Simulation summary

r2SCAN+rVV10 predicts that the etch step (*N)2(*NH)Si(SH) + HF(g) → (*N)2SiF(SH) + *NH2 (HF breaking the Si-N back bond (to *NH)) on β-Si3N4(0001) with NH2 and NH coverages of 6.0 and 6.0 nm⁻² (simulation cell of 1.50 nm²) (remark: charges from the smooth valence density) has a net charge of the gas-derived atoms from Bader analysis of the adsorbed product state of -0.35 e.
r2SCAN+rVV10 predicts that the etch step (*O)2SiF2 + CH2F2(g) → (*O)SiF3 + *OCH2F (CH2F2 breaking the Si-O back bond) on (0001)-oriented α-quartz (SiO2) with 9.7 × 10¹⁴ geminal surface hydroxyls per cm² (simulation cell of 1.44 nm²) (remark: charges from the smooth valence density) has a sum of the Bader charges of the atoms from the gas phase at the TS of -0.12 e and a net charge of the gas-derived atoms from Bader analysis of the adsorbed product state of -0.26 e.
r2SCAN+rVV10 predicts that the etch step HCl(g) → Cl (on 1 Ga) + H (on 1 OH) (HCl splitting its H-Cl bond, starting over Ga and O) on hydroxylated β-Ga2O3(010), with 5.8 terminal OH and 5.8 bridging OH per nm² (1.37 nm² cell) (remark: charges from the smooth valence density) has a net charge of the gas-derived atoms from Bader analysis of the adsorbed product state of 0.02 e.
r2SCAN+rVV10 gives the etch step HF(g) → F (on 1 Mo) + H (on 2 Mo) (HF splitting its H-F bond, starting over Mo and S) on monolayer MoS2, with one top S in 16 missing (simulation cell of 1.40 nm²) (remark: charges from the smooth valence density) a sum of the Bader charges of the atoms from the gas phase at the TS of -0.49 e and a net charge of the gas-derived atoms from Bader analysis of the adsorbed product state of -0.95 e.